{"compound": "B6C", "space_group": "C2/m, no. 12", "system": "start: HSE06", "method": "G₀W₀@HSE06 with spin-orbit coupling", "energy margin of the topological classification (G0W0) [eV]": 0.62, "signed inversion gap at the G0W0 level (negative when bands are inverted) [eV]": 0.62}
{"compound": "CaGaTiN3", "space_group": "Cc, no. 9", "method": "DFT-HSE06", "magnetic moment [Bohr magnetons per atom]": 0.00}
{"compound": "LiNi8O9", "space_group": "R-3, no. 148", "method": "DFT-r2SCAN", "formation enthalpy [eV per atom]": -1.24}
{"compound": "ZrBe2C2", "space_group": "P-3m1, no. 164", "method": "DFT-r2SCAN", "formation enthalpy [eV per atom]": -0.50}
{"compound": "SrCdO2", "space_group": "R-3m, no. 166", "method": "DD-r2SCANH with spin-orbit coupling", "calculated E_gap [eV]": 4.08}
{"compound": "ScGeAsTe4", "space_group": "Pnma, no. 62", "method": "DFT-HSE06", "calculated direct band gap [eV]": 0.59}
{"compound": "Cu4CdSn", "space_group": "F-43m, no. 216", "method": "DFT-r2SCAN", "crystallographic density D_x [g cm⁻³]": 9.22, "decomposition energy ΔE_d (compound minus competing phases) [meV per atom]": 22, "atomization energy per atom [eV per atom]": 3.30, "density of states at the Fermi energy [per eV per atom]": 0.18}
{"compound": "Fe2Ga", "space_group": "Immm, no. 71", "method": "DFT-r2SCAN", "largest local moment [μ_B]": 2.68, "magnetization [T]": 1.58, "absolute DOS spin polarization at E_F [%]": 25, "E(lowest non-FM order) − E(FM) [meV per magnetic atom]": 81}
{"compound": "Sn2TeSe", "space_group": "P2_1/m, no. 11", "method": "r2SCAN+rVV10", "B_0 [GPa]": 28}
{"compound": "Sr21La6O26", "space_group": "Imm2, no. 44", "method": "DFT-r2SCAN", "largest local moment [μ_B]": 0.24, "magnetization [T]": 0.00, "absolute DOS spin polarization at E_F [%]": 0.00, "E(lowest non-FM order) − E(FM) [meV per magnetic atom]": -86}
{"compound": "CaAg2GeTe4", "space_group": "I-42m, no. 121", "system": "temperature: 900, bands: hse06, carriers: holes, doping: 19", "method": "strained cells' levels (r2SCAN, without spin-orbit coupling)", "valence-band deformation potential [eV]": 1.4}
{"compound": "Ba7LaSi16", "space_group": "P-3m1", "method": "r2SCAN+rVV10", "B_0 [GPa]": 60}
{"compound": "BeGaAsTe", "space_group": "R3m, no. 160", "method": "r2SCAN+rVV10", "formation enthalpy [eV per atom]": -0.44}
{"compound": "HgIn2SiAs4", "space_group": "I-42m, no. 121", "system": "temperature: 300, grain: 50", "method": "Boltzmann equation in PET-MAD, on a structure that the potential relaxed and DFT didn't", "fractional contribution of the wave-like channel to κ_ph at T = 300 K from the BTE using a machine-learning potential (MLP) [%]": 1.19, "relative contribution of four-phonon processes to the scattering of heat-carrying modes at 300 K, from the Boltzmann transport equation with a machine-learned potential [%]": 14.0, "cutoff MFP giving half of the total lattice thermal conductivity at 300 K by the BTE with a machine-learned force field [nm]": 142.4, "phonon thermal conductivity along a at 300 K from the BTE with MLIP force constants [W/mK]": 6.08, "BTE-calculated LTC along the b axis at 300 K using a machine-learning force field (MLFF) [W/mK]": 6.08, "MLIP-based BTE lattice thermal conductivity along c at 300 K [W/mK]": 5.30}
{"compound": "InSb3O6", "space_group": "P2_1/c, no. 14", "method": "r2SCAN+rVV10", "magnetic moment [Bohr magnetons per atom]": 0.00}
{"compound": "PdAu2Be3", "space_group": "P4mm", "method": "DFT-r2SCAN", "shear elastic modulus [GPa]": 48, "tensile modulus [GPa]": 129}